{"compound": "tetragonal Ta2ZrN", "space_group": "No. 129", "method": "DFT (LDA)", "N(E) within ~0.4 eV of EF [states/eV per atom]": 0.695}
{"compound": "orthorhombic InTi2", "space_group": "No. 63", "method": "DFT (LDA)", "N(E) within ~0.4 eV of EF [states/eV per atom]": 1.098}
{"compound": "Zr4In2AlGa", "space_group": "Cmmm", "system": "1 + 1 superlattice", "method": "DFT (PBEsol)", "N(E) within ~0.4 eV of EF [states/eV per atom]": 0.690}
{"compound": "rhombohedral In4SeS", "space_group": "No. 160", "system": "superlattice period 1 + 1", "method": "optB86b-vdW", "N(E) within ~0.4 eV of EF [states/eV per atom]": 0.330}
{"compound": "tetragonal Sn4Au4LaSr", "space_group": "No. 99", "system": "superlattice period 1 + 1", "method": "OFR2", "N(E) within ~0.4 eV of EF [states/eV per atom]": 0.397}
{"compound": "tetragonal CrMnB2", "space_group": "No. 119", "system": "superlattice period 1 + 1", "method": "DFT (PBEsol)", "N(E) within ~0.4 eV of EF [states/eV per atom]": 0.660, "DOS spin polarization near EF [%]": 15.05, "largest local magnetic moment (spin contribution) [Bohr magnetons]": 1.523}
{"compound": "hexagonal ZnPd2Zr", "space_group": "No. 194", "method": "DFT (r2SCAN)", "N(E) within ~0.4 eV of EF [states/eV per atom]": 0.527}
{"compound": "hexagonal MoTaC2", "space_group": "No. 187", "system": "superlattice period 2 + 2", "method": "optB88-vdW", "N(E) within ~0.4 eV of EF [states/eV per atom]": 0.487}
{"compound": "orthorhombic ZrHfGe2", "space_group": "No. 26", "system": "superlattice period 2 + 2", "method": "hybrid DFT (HSE06)", "N(E) within ~0.4 eV of EF [states/eV per atom]": 0.225}
{"compound": "HfPd2Cu", "space_group": "P4/mmm", "method": "hybrid DFT (HSE06)", "N(E) within ~0.4 eV of EF [states/eV per atom]": 0.555}
{"compound": "tetragonal InAlMn2", "space_group": "No. 123", "method": "hybrid DFT (HSE06)", "N(E) within ~0.4 eV of EF [states/eV per atom]": 0.361, "DOS spin polarization near EF [%]": -47.12, "largest local magnetic moment (spin contribution) [Bohr magnetons]": 3.781}
{"compound": "Hf2Zr2MnFe3", "space_group": "P4mm", "system": "2 + 2 superlattice", "method": "DFT (PBEsol)", "remark": "doubtful: the average over energy may be far from the value at the Fermi level itself, and can even change the other way", "N(E) within ~0.4 eV of EF [states/eV per atom]": 0.719}